According to LDA, C2Sn2TiZr3 (P3m1, no. 156) has a density of states within about 0.4 eV of the Fermi level of 0.432 states/eV per atom.